Simulation summary

When W11MoO36 in Pmmm, No. 47 is calculated with DFT-r2SCAN, the conduction-band effective mass is 0.40 m₀. We ran DFT-r2SCAN on Pd6PtAu in C2/m, No. 12 and found that its average QTAIM charge of Pd is 0.06 e, its average QTAIM charge of Pt is -0.20 e and its average QTAIM charge of Au is -0.17 e.